Computed values

F at O's lattice site in an m-ZrO2(010) stack between TiN(001) electrodes, excess O 5.5 nm⁻², site coordinated to 1 Ti and 2 Zr, 2.0 Å from the electrode's surface plane at interface 1, 9.2×10¹³ cm⁻²
functional: HSE06 hybrid DFT
remark: one site in one model
number of electrons transferred from the defect to the electrode (Bader): 0.36
charge state of the F atom by Bader charge partitioning: -0.81 e

a free-standing (010) film of 4 cation layers cut from polar orthorhombic (Pca21) HfO2, polar axis c, in-plane lattice relaxed, with areas as cut, bare
functional: r2SCAN+rVV10
remark: not checked against measurements
eff. coordination no., cation layer 1 from the surface, avg. of both faces: 5.4
eff. coordination no., cation layer 2 from the surface, avg. of both faces: 6.8

In-Ga-Zn oxide (amorphous, 5:1:6 metal atomic ratio), In atom (bonded to 5 O; 3.39 Å from the defect) at interstitial H (charge +1; as a hydroxyl; nearest metals Zn at 2.4 Å, Zn at 2.5 Å, In at 2.5 Å, Zn at 2.5 Å and Ga at 2.6 Å)
functional: LAK on r2SCAN geometries
remark: such values missed their lab check, which had only other elements; a learned potential made the glass
¹¹⁵In quadrupole coupling C_Q (eQV_zz/h): -296 MHz

aqueous [MoO(OH)3(H2O)], distorted trigonal bipyramidal, doublet
functional: ωB97M-V/SMD//B3LYP-D4 with no outer waters
ε_HOMO: -9.042 eV
lowest unoccupied molecular orbital (LUMO) energy (state may be diffuse): 0.038 eV
gas-to-solution transfer energy (continuum solvent model): -112.2 kJ/mol
electric dipole moment: 5.90 D

methylated amorphous SiO2 as a model for SiOCH, with 2.8 Si–CH3 nm⁻² and 1.4 OH nm⁻², Co(CO)3(NO) adsorbed, 1.45 nm² surface unit cell
functional: transition-state theory on r2SCAN+rVV10
remark: not checked against measurements; one patch of a glass that a learned potential made; the slab may have a lower form
Arrhenius activation energy of molecular desorption at 250 °C: 0.40 eV
log10(ν_des / s⁻¹) for desorption of the intact molecule at 250 °C: 16.9
log10(k_des/s⁻¹) for molecular desorption at 150 °C: 12.1
log10(k_des/s⁻¹) for molecular desorption at 250 °C: 13.0

O-site vacancy in 3:1 In:Ga amorphous oxide (cation atomic ratio), structure 7, 180 atoms per cell, E_F = E_C, μ = ½E(O2)
functional: HSE06 hybrid DFT
remark: a learned potential made the glass; not checked against measurements
formation energy of the energetically most favourable site, charge +2: 1.25 eV
formation energy of the energetically most favourable site, charge 0: 2.41 eV

gas-phase dissociative electron attachment e⁻ + NiCl2(SMe2) → NiCl2⁻ + Me2S
functional: PBE0-D3(BJ)//ωB97X-D3(BJ)
remark: not checked against measurements
thermodynamic threshold energy at 0 K: -1.67 eV

bare Cu(111) slab, reaction SiH3(NiPr2) → SiH2(NiPr2)* + H* (SiH3(NiPr2) = (diisopropylamino)silane) at a full inhibitor layer of aniline (bound by aniline → C6H6N* + ½ H2; 5.4 per nm²), less one molecule per cell,, 1.48 nm² surface unit cell
functional: rev-vdW-DF2//r2SCAN+rVV10
remark: not checked against measurements; from a constrained structure, not a true saddle
E_TS relative to the separated reactants: 1.98 eV
E_a from the adsorbed state: 2.35 eV